Computed values

Zr3W2AlC2 (space group P3m1) by SevenNet-0 (machine-learned potential) (remark: without LO-TO splitting) -> highest zone-center phonon 657 cm⁻¹